DFT results

[TASK on r2SCAN+rVV10 geometries] 2H-WS2 (P63/mmc) with Cl on 1.56% of the S sites (5.7×10²⁰ cm⁻³), bulk layered crystal, periodic array of neutral dopants, at the undoped r2SCAN+rVV10 lattice, no spin-orbit coupling (remark: not checked against measurements; its carriers are neither clearly free nor bound; the conduction band edge is ill-defined): shift on doping of the fourth-lowest level into which the conduction band edge splits (majority spin) = 0.130 eV, spectral weight of the fourth-lowest level into which the conduction band edge splits (majority spin) = 10 %
[TASK on r2SCAN+rVV10 geometries] 2H-MoS2 (P63/mmc) with Br on 6.25% of the S sites (2.3×10²¹ cm⁻³), bulk layered crystal, periodic array of neutral dopants, at the undoped r2SCAN+rVV10 lattice, no spin-orbit coupling (remark: not checked against measurements; its carriers are neither clearly free nor bound; the conduction band edge is ill-defined): shift on doping of the fourth-lowest level into which the conduction band edge splits (majority spin) = 0.056 eV, spectral weight of the fourth-lowest level into which the conduction band edge splits (majority spin) = 11 %